Computed values

* Mo₃O₈ (space group Cmmm, no. 65), gap: HSE06, wavelength: 285, period: 100, width: 30, height: 150: r2SCAN, with independent particles thin-film refractive index (n) at λ = 285 nm 2.63, film extinction coefficient at 285 nm 1.72